Calculated properties

At the rev-vdW-DF2 level, solid Rh(C9H15O2)3 (C9H15O2 has SMILES CCCCC(C(C)=O)=C(C)[O-]) (molecular crystal, space group P-1, 2 formula units per primitive cell, hypothetical packing copied from the Co analogue) shows an average length of the Rh–O bonds of 1.996 Å, a min. intermol. C-H dist. of 2.63 Å, a min. intermol. O-H dist. of 2.37 Å and a shortest H···H contact between neighboring molecules of 2.15 Å.